Calculated properties

At the SevenNet-l3i5 (machine-learned potential) level, Hg2Ga3AlIn2 [Immm] shows a G_H of 2.42 GPa, an aggregate Young's modulus Y (VRH) of 7.10 GPa, a ν_VRH of 0.468, a polycrystalline longitudinal sound velocity of 2.281 km/s, a speed of sound (shear waves, polycrystal) of 0.558 km/s and a Debye temperature from elastic constants of 66.54 K.
At the PBEsol level, monoclinic Al₆NiTi [C2/m, monoclinic] (at 10 gigapascals) shows a DOS within ~0.2 eV of E_F of 0.408 states/eV per atom.